{"compound": "Al13 Pd2", "space_group": "No. 2", "method": "r²SCAN", "volume [Å³ per atom]": 16}